Simulation summary

Compound; Symmetry; System; Method; Remark; Result
Ni(111)/w-Al0.75Y0.25N(0001)/Ni(111) capacitor in short circuit; -; sharp-interface monodomain model, 8 cation planes, ordered supercell with zigzag minority-cation chains, Ni (fcc, Fm-3m) strained to the film's in-plane cell; r2SCAN+rVV10; not checked against measurements; Ez in the film (+z along the out-of-plane polarization) 2.3 MV/cm
amorphous form of AlF3; -; ligand transfer F* + TiCl4 → Cl* + TiFCl3, which hands Cl to a top Al atom (originally bonded to 5 F), 1.39 nm² supercell; transition-state theory on HSE06-D3(BJ)//r2SCAN+rVV10; "r2SCAN+rVV10 missed its lab check on barriers; a lower path may exist; one site of one small amorphous model; the barrier may be largely the molecule's release from another site; the products lie above the transition state"; "log10 of the rate per vacant site in s⁻¹ for barrier crossing from the gas phase, 1 Torr and 150 °C 1.1; log10 of the rate per vacant site in s⁻¹ for barrier crossing from the gas phase, 1 Torr and 250 °C 1.1; log10 of the rate per vacant site in s⁻¹ for barrier crossing from the gas phase, 1 Torr and 350 °C 1.1; log10(k/s⁻¹) from the adsorbed state at 150 °C 3.0; log10(k/s⁻¹) from the adsorbed state at 250 °C 4.8; log10(k/s⁻¹) from the adsorbed state at 350 °C 6.0"
cubic ordered Ga0.25Al0.75P; #215; substitutional gold on the aluminum site, ordered compound, μi set to the pure elements; HSE06; not checked against measurements; "defect formation energy with EF halfway between the VBM and CBM 3.13 eV; defect charge state q (EF at midgap) -1 e; defect formation energy of the +1 charge state for EF at the valence band edge 3.12 eV; defect formation energy of the 0 charge state for EF at the valence band edge 3.36 eV; defect formation energy of the -1 charge state for EF at the valence band edge 4.29 eV; defect formation energy of the -2 charge state for EF at the valence band edge 5.68 eV"
amorphous 2:3:1 indium-gallium-zinc oxide; -; "O atom (bonded to 2 Ga and 1 Zn; 3.93 Å from the defect) at interstitial H (charge -1; as a hydroxyl; nearest metals Ga at 2.6 Å, Ga at 2.6 Å, Ga at 2.8 Å, Ga at 3.4 Å and Zn at 3.4 Å)"; r2SCAN; "not checked against measurements; a learned potential made the glass; it may ionize in a larger cell; metals trap two of the electrons, and in HSE06 such forms are almost never as stable as charge +1; without the cell's charged background, about 0.2 eV higher per unit of positive charge; with the core hole its sign may differ"; "initial-state chemical shift of the O 1s binding energy from its mean in the defect-free film 0.04 eV; O 1s binding energy shift in the initial-state approximation, relative to the same atom without the defect -0.06 eV"
OZn; -; substitutional gallium on the zinc site next to substitutional copper on the zinc site, charge +1, spin 1/2, about C1 symmetry, nucleus: O with 1 Cu at 1.91 Å and 3 Zn at 1.98 to 1.99 Å, 1.91 Å from the atom with the most spin; DD-PBE0 on HSE06 geometries; -; "¹⁷O isotropic hyperfine coupling constant -39.5 MHz; ¹⁷O anisotropic HFCC A_aniso (A∥ = A_iso + 2A_aniso) -16.9 MHz; ¹⁷O nuclear quadrupole coupling e²Qq/h -1.87 MHz; site spin magnetisation (Voronoi-cell integration) 0.095 electrons"
hydroxyl-covered m-HfO2(-111) with terminal OH at 2.3/nm², bridging OH at 2.3/nm² and H2O at 2.3/nm²; -; "surface O atom (bonded to H and Hf, and to Zn of the adsorbate; 0.2 Å below the adsorbate-free surface's top heavy atom) beside the adsorbed product of the step O-H* + ZnEt2 → O-ZnEt* + C2H6, at a coverage of 0.76/nm²"; r2SCAN+rVV10; the product may have lower forms; "O-H bond distance 0.96 Å; O-Hf bond distance 2.13 Å; O–Zn(ads) bond length 1.97 Å"
indium gallium oxide (amorphous, 1 In per 2 Ga); -; "O atom (bonded to 1 In and 2 Ga; 2.99 Å from the defect) at interstitial H (charge -1; as H on metal; nearest metals Ga at 1.5 Å, Ga at 2.8 Å, Ga at 3.0 Å, Ga at 3.3 Å and In at 3.4 Å)"; r2SCAN; "not checked against measurements; a learned potential made the glass; usually not the lowest form at this charge; without the cell's charged background, about 0.2 eV higher per unit of positive charge; with the core hole its sign may differ"; "initial-state chemical shift of the O 1s binding energy from its mean in the defect-free film 0.55 eV; O 1s binding energy shift in the initial-state approximation, relative to the same atom without the defect 0.00 eV"
α-quartz GeO2; P3121; F on O's site, net spin 1 μB at charge 0 and 0 μB at charge -1, in a metastable form at charge 0; DD-r2SCAN; "one charge is never the lowest (negative U); it has rearranged away from the named sites"; "generalized coordinate change ΔQ, charge states 0/-1 10.90 amu^½ Å; largest shift in atomic position between the relaxed 0 and -1 charge states 0.94 Å"
bilayer of WSiGeN4 (N-Si-N-W-N-Ge-N from the bottom) on WSi2N4 in AbBcBbA CaAbAaC stacking; -; sites labeled bottom to top, uppercase for anions and lowercase for cations, strained to the same lattice parameter; optB86b-vdW; not checked against measurements; "valence band maximum with respect to the top-surface vacuum level -5.783 eV; CBM energy referenced to the top-surface vacuum level -4.048 eV"
antipolar orthorhombic (Pbca) HfO2 with Y on 6.25% of the cation sites and compensating vacancies on 1.56% of the O sites; -; clamped to the polar phase's (111) plane at -3% biaxial strain, in its own lowest orientation, one quasi-random Hf30Y2O63 cell; r2SCAN+rVV10; not checked against measurements; "smallest pseudocubic lattice constant 4.975 Å; middle pseudocubic lattice parameter 5.020 Å; longest pseudocubic axis 5.165 Å"
amorphous 3:2:1 indium-gallium-zinc oxide; -; "Ga atom (bonded to 5 O; 2.92 Å from the defect) at interstitial H (charge -1; as H on metal; nearest metals In at 1.8 Å, In at 1.9 Å, Ga at 2.9 Å, Ga at 3.0 Å and Ga at 3.1 Å)"; LAK on r2SCAN geometries; "such values missed their lab check; a learned potential made the glass; usually not the lowest form at this charge; includes a lasting rearrangement of the glass"; C_Q (e²qQ/h) of ⁷¹Ga -8.1 MHz
orthorhombic N5Ta3; -; fluorine interstitial defect; r2SCAN with HSE06 band edges; "a lower state may be missing; the guest may have taken a host atom's site; an unsure finite-size correction"; "(5+/3+) thermodynamic transition level above the valence band edge 0.68 eV; (5+/3+) thermodynamic transition level below the conduction band edge 1.59 eV"
silicon dangling bond back-bonded to three silicon atoms near the interface of HfSiO4 with Si(001); -; 0.6 Å into the Si from interface 1, the upper (001) face of Si against HfSiO4, total charge 0, reaction: among the atoms of Si• + HCl, a step that breaks Cl-H and forms Si-H; r2SCAN+rVV10; "one path at one site in one model; a more direct path may be much lower; not checked against measurements"; energy barrier from the initial state to the transition state 0.09 eV
orthorhombic CMo2; #60; iron hopping between interstitial positions, a < c < b; PBEsol on r2SCAN geometries; not checked against measurements; "barrier to migration parallel to the (010) plane 0.83 eV; migration energy for three-dimensional diffusion 1.16 eV; highest saddle-point energy along the Fe diffusion path relative to bulk Fe 4.44 eV"
CH3CH2OH(a) → CH3CHOH(a) + H(a) on Ru(0001) precovered with 0.6 p-cymene/nm²; -; 1.59 nm² cell, cymene: p-cymene; RPBE//rev-vdW-DF2; any barrier to entering the layer is left out; ETS relative to the gas-phase reactant 0.92 eV
MoO2Br2* → MoO2Br* + Br* on Mo(321) already carrying 10.8 × 10¹⁴ O adatoms/cm²; -; supercell area of 1.11 nm²; rev-vdW-DF2; "this method missed its lab check on clean surfaces' barriers; the layer rearranges into a higher form than its reference, and a lower one may exist; the clean surface's value is doubtful"; ΔETS relative to the clean surface (gas-phase reference for both) 3.47 eV